We ran PBEsol molecular dynamics on one impact of a neutral 15 eV Ar atom on initially adsorbate-free p(2×2) asymmetric-dimer Si(100) slab with F added at an areal density of 13.5 nm⁻² (incident along the normal, aimed at a point 0.1 Å from the highest atom, which is F, on a line that passes 0.10 Å from F 1.0 Å above the top and 1.01 Å from Si 0.2 Å below the top, slab at 0 K) (remark: not checked against measurements; one trajectory, not a mean) and found that its number of the slab's original bonds that stay broken between surviving atoms after relaxing is 2 and its number of bonds newly made in the slab between the atoms left, after relaxation is 2.
When one impact of a neutral 25 eV Kr atom on bare Cu(111) (incident along the normal, aimed at a point 0.1 Å from the highest Cu atom, on a line that passes 0.10 Å from Cu at the top and 1.36 Å from Cu 2.1 Å below the top, slab at 0 K) is calculated with r²SCAN molecular dynamics (remark: not checked against measurements; a longer run might end differently; one trajectory, not a mean), the number of target bonds broken and not re-formed is 0.00.
We ran r²SCAN molecular dynamics on one impact of a neutral 50 eV Ar atom on hydroxylated α-phase Al2O3(0001) bearing 15.3 μ-OH per nm² (normal incidence, impact parameter 1.44 Å to H (0.8 Å above the top) and 0.95 Å to O (at the top), slab at 0 K) (remark: not checked against measurements; a longer run might end differently; one trajectory, not a mean) and found that its number of the slab's original bonds that stay broken between surviving atoms after relaxing is 10 and its number of bonds newly made in the slab between the atoms left, after relaxation is 3.
We ran r²SCAN molecular dynamics on one impact of a neutral 5 eV F atom on bare W(110) (incident along the normal, on a line that passes 0.87 Å from W at the top and 0.84 Å from W 2.1 Å below the top, slab at 0 K) (remark: not checked against measurements; one trajectory, not a mean) and found that its number of target bonds broken and not re-formed is 0.00.
When one impact of a neutral 25 eV Kr atom on MoS2 (monolayer) (normal incidence, impact line 1.44 Å from one top S atom and 1.89 Å from another top S atom, slab at 0 K) is calculated with r²SCAN molecular dynamics (remark: not checked against measurements; one trajectory, not a mean), the number of target bonds broken and not re-formed is 0.00.
When one impact of a neutral 50 eV Ar atom on initially bare monoclinic HfO2(-111), after adding 10.7 HF per nm² (perpendicular impact, aimed 1.26 Å laterally from a H atom lying 0.3 Å beneath the top and 1.79 Å from a F atom 0.2 Å beneath the top, 0 K slab) is calculated with r²SCAN molecular dynamics (remark: not checked against measurements; a longer run might end differently; one trajectory, not a mean), the number of the slab's original bonds that stay broken between surviving atoms after relaxing is 1 and the number of bonds newly made in the slab between the atoms left, after relaxation is 1.
When one impact of a neutral 35 eV Ar atom on bare Si0.5Ge0.5(100), with buckled dimers (p(2×2)) (incident along the normal, aimed at a point 0.1 Å from the middle of the widest gap between the top atoms, on a line that passes 0.51 Å from Ge 2.9 Å below the top and 1.52 Å from Ge 4.3 Å below the top, slab at 0 K) is calculated with r²SCAN molecular dynamics (remark: not checked against measurements; not converged with the k-mesh; one trajectory, not a mean), the number of the slab's original bonds that stay broken between surviving atoms after relaxing is 10 and the number of bonds newly made in the slab between the atoms left, after relaxation is 9.